Computed values

r2SCAN gives the Mn-Pt-Zn compound MnPtZn [#189] a Bader partial charge averaged over Mn sites of 0.86 e, a Bader partial charge averaged over Pt sites of -1.18 e and a Bader partial charge averaged over Zn sites of 0.32 e. r2SCAN predicts that the Sc-Ag-Sn compound Sc3Ag2Sn [#65] has a Bader partial charge averaged over Sc sites of 1.48 e, a Bader partial charge averaged over Ag sites of -1.45 e and a Bader partial charge averaged over Sn sites of -1.56 e.